| compound | space group | case | method | mean atomic volume [Å³ per atom] |
|---|---|---|---|---|
| ScNi4Cu | F-43m, no. 216 | at 6 GPa | mBEEF | 11.8 |
| Nb2C | Pnnm, no. 58 | - | MACE-MPA-0 (machine-learned potential) | 14.0 |
| ordered AlP0.5Sb0.5 | Pmc21, no. 26 | - | DFT-r2SCAN | 24.6 |
| Sc2O2Se | P-3m1 | - | DFT-r2SCAN | 14.3 |
| HfCo2In | Fm-3m, no. 225 | - | r²SCAN+rVV10 | 14.8 |
| Zr2AuCu | Cmmm, no. 65 | - | DFT-PBEsol | 17.9 |
| Ti2N2O | Cmc21, no. 36 | - | DFT-r2SCAN | 16.4 |
| CoMn | Pm-3m, no. 221 | - | DFT-PBEsol | 11.1 |